Computed values

Formula, Symmetry, Case, Method, Remark, Valence band maximum below the vacuum level [eV]
ordered Ge0.5Si0.5O2 (110) surface, No. 20, 10.0-Å-thick slab, PBE0@PBE, -, 9.75
Si2CGe (11-20) surface, No. 156, 6.8-Å-thick slab, DFT-LDA, -, 4.65
ZnBaAsF (100) surface, No. 129, 8.4-Å-thick slab, GGA-PBE, -, 3.62
ZnYAsO (100) surface, No. 129, 4.0-Å-thick slab, GGA-PBE, -, 4.21
anatase-type zirconia (001) surface, -, 16.2-Å-thick slab, GGA-PBE, -, 5.94
In2TeS, Pmn21, "(100) surface, 8.4 Å film", GGA-PBE, -, 5.30
InGa2N3, Imm2, "(010) surface, 5.0 Å film", HSE06@PBE, -, 6.67
W3S5Se, -, "neutral W vacancy (VW) (next to 5 S and 1 Se) in a sheet, supercell size: 27 atoms", GGA-PBE, doubtful, 5.20
ordered SnS1.5Se0.5, No. 26, "sheet, 2-layer-thick film", HSE03, doubtful, 6.88
bismuth oxytelluride (Bi2O2Te), No. 139, "(101) surface, 3.8-Å-thick slab", GGA-PBEsol, -, 4.68
ScYAlN3, P3m1, "(11-20) surface, 9.5 Å film", GGA-PBEsol, -, 3.16
Ag2GeS3 (010) surface, No. 36, 10.4-Å-thick slab, HSE, -, 6.26
ordered InP0.5Sb0.5 (11-20) surface, No. 156, 4.4-Å-thick slab, GGA-PBE, -, 5.23
CuAgAs2S2 (100) surface, No. 31, 5.8-Å-thick slab, GGA-PBE, -, 5.00
PtSnS4, No. 10, "sheet, 1L", PBE+D3(BJ), -, 6.06
Al4PN3, -, sheet, GGA-PBEsol, -, 4.93